Computed values

PET-MAD, on structures that it relaxed and DFT didn't predicts that a Zn13CrO14(001) slab [P1] (remark: on the second side of (001), next to Cr) has a barrier to splitting gaseous NH3 by a learned potential, which relaxed the structures of 0.28 eV, a barrier to splitting adsorbed NH3 by a learned potential, which relaxed the structures of 1.23 eV, a transition-state energy for splitting NH3 by a learned potential, which relaxed the structures of 0.28 eV and an energy of NH3's fragments side by side by a learned potential, which relaxed the structures of -0.23 eV.
PET-MAD, on structures that it relaxed and DFT didn't predicts that a L12 LaSn3(110) slab (remark: on (110), N next to La, H to La and Sn) has a barrier to splitting gaseous NH3 by a learned potential, which relaxed the structures of 0.49 eV, a barrier to splitting adsorbed NH3 by a learned potential, which relaxed the structures of 1.27 eV, a transition-state energy for splitting NH3 by a learned potential, which relaxed the structures of 0.49 eV and an energy of NH3's fragments side by side by a learned potential, which relaxed the structures of -0.25 eV.